HfZr₃H₈ (I4/mmm) | r²SCAN | energy of formation -0.62 eV per atom
CdSb2 (I4122) | PET-OMat-S (machine-learned potential) | energy of formation 0.00 eV per atom
AuAlSe₂ (C2/c) | GGA-PBEsol | energy of formation -0.49 eV per atom
Ba2Co2Zn (R-3m) | DFT-LDA (remark: doubtful: it includes the strain energy of another functional's geometry) | energy of formation 0.19 eV per atom
In₂SnS (I4̄2d) | r²SCAN+rVV10 | energy of formation -0.32 eV per atom
Na₂Sc₂S₃Te (C2) | GGA-PBEsol | energy of formation -1.40 eV per atom
CaMgSc₄In₆ (C2/m) | optB88-vdW (remark: doubtful: it includes the strain energy of another functional's geometry) | energy of formation -0.35 eV per atom
CsYS₂ (R3̄m) | r²SCAN+rVV10 | energy of formation -2.25 eV per atom